Computed values

At the GGA-PBEsol level, TiO2 in its rutile form ((001) film at -1% biaxial strain, space group P42/mnm) (remark: not checked against measurements) shows a ΔE_strain relative to the unstrained structure of 6.9 meV per formula unit and a mean in-plane stress (positive for tension) of -3.7 GPa.